crystal	space group	system	method	remark	surface energy γ [J/m2]
(10-10) Ti2SiC MAX phase surface	-	-	r²SCAN+rVV10	-	2.20
(11-20) AcCl3 surface	P6_3/m	-	r²SCAN+rVV10	-	0.34
Y4Sb3O	P4/nmm	(111) surface	r2SCAN	-	0.75
(001) LaGa6 surface	I4/mmm	-	r2SCAN	-	0.38
(110) Heusler Pd2MnIn surface	-	-	r2SCAN	-	1.20
(110) LiMgVO4 surface	I-4	-	r2SCAN	may be polar	1.81
(10-17) ZnZrO3 surface	R-3	-	r2SCAN	-	0.79
Cu2NiSiTe4	I-42m	(001) surface	r2SCAN	-	0.38
(10-10) Ti2W2AlC3 surface	P6_3/mmc	-	r2SCAN	-	2.08
KCu3O4	P4/mmm	(001) surface	r2SCAN	-	0.28
(110) HgSnSCl2 surface	Cmcm	-	r2SCAN	-	0.19
(10-11) Ag3InSb2S6 surface	R3	-	r²SCAN+rVV10	-	0.42